{"formula": "gas-phase dissociation MgEtCl⁺ → MgCl⁺ + C2H5", "xc": "ωB97M-V//ωB97X-D3(BJ)", "remark": "not checked against measurements", "dissociation energy at 0 K [eV]": 1.57}
{"formula": "unimolecular gas-phase decomposition of the rearranged SbH₂F monocation to SbH₂ + F⁺", "xc": "ωB97M-V//ωB97X-D3(BJ)", "remark": "not checked against measurements", "dissociation energy at 0 K [eV]": 12.40}
{"formula": "dissociation of gaseous Ni(CO)(PF₃)⁻ into Ni(CO)⁻ and PF₃", "xc": "ωB97M-V//ωB97X-D3(BJ)", "remark": "not checked against measurements; the double hybrid and the other functionals disagree", "dissociation energy at 0 K [eV]": 1.78}
{"formula": "dissociation of gaseous Ca(OH)₂⁻ into Ca(OH) and OH⁻", "xc": "ωB97M-V//ωB97X-D3(BJ)", "remark": "not checked against measurements", "dissociation energy at 0 K [eV]": 3.18}
{"formula": "gas-phase dissociation ZnCl(NMe2)⁻ → ZnCl⁻ + NMe2", "xc": "ωB97M-V//ωB97X-D3(BJ)", "remark": "not checked against measurements", "dissociation energy at 0 K [eV]": 1.24}
{"formula": "dissociation of gaseous TeO₂(OH)₂⁻ into TeO₂(OH)⁻ and OH", "xc": "ωB97M-V//ωB97X-D3(BJ)", "remark": "not checked against measurements", "dissociation energy at 0 K [eV]": 1.09}
{"formula": "bond cleavage in gaseous AsF₅⁻ yielding AsF₄⁻ and a neutral F atom", "xc": "ωB97M-V//ωB97X-D3(BJ)", "remark": "not checked against measurements; unsure, as CCSD(T) disagrees", "dissociation energy at 0 K [eV]": 2.49}
{"formula": "the gas-phase dissociation SiH2(PH3)⁻ → SiH(PH3)⁻ + H", "xc": "ωB97M-V//ωB97X-D3(BJ)", "remark": "not checked against measurements", "dissociation energy at 0 K [eV]": 2.64}
{"formula": "gas-phase dissociation IrCp(thf)⁺ → Ir(thf)⁺ (rearranged) + Cp", "case": "thf: tetrahydrofuran", "xc": "ωB97M-V//ωB97X-D3(BJ)", "remark": "not checked against measurements", "dissociation energy at 0 K [eV]": 3.55}
{"formula": "gas-phase dissociation VCl3(NHMe)⁺ → VCl3 + NHMe⁺ (rearranged)", "xc": "ωB97M-V//ωB97X-D3(BJ)", "remark": "not checked against measurements; the double hybrid and the other functionals disagree; the ion is at best metastable", "dissociation energy at 0 K [eV]": -0.19}
{"formula": "gas-phase dissociation SeMe(CF3)⁻ (in loosely held pieces) → Se(CF3)⁻ + CH3", "xc": "ωB97M-V//ωB97X-D3(BJ)", "remark": "not checked against measurements", "dissociation energy at 0 K [eV]": 0.10}
{"formula": "gas-phase dissociation Fe(chd)(CO)2⁺ → Fe(chd)(CO)⁺ + CO", "case": "chd: 1,3-cyclohexadiene", "xc": "ωB97M-V//ωB97X-D3(BJ)", "remark": "not checked against measurements", "dissociation energy at 0 K [eV]": 0.89}